DFT results

| crystal | space group | method | remark | ΔHf [eV/atom] |
|---|---|---|---|---|
| SrAgGa₆ | #123 | rMS-RPBEl | - | -0.29 |
| Mg2Cd2Se3Te | C2 | r²SCAN+rVV10 | doubtful: it includes the strain energy of another functional's geometry | -1.00 |
| Cu₂P | #225 | HSE06 | doubtful: it includes the strain energy of another functional's geometry | -0.09 |
| Hf₃Ga₃Al₄Tl₂ | #22 | PBEsol | - | -0.28 |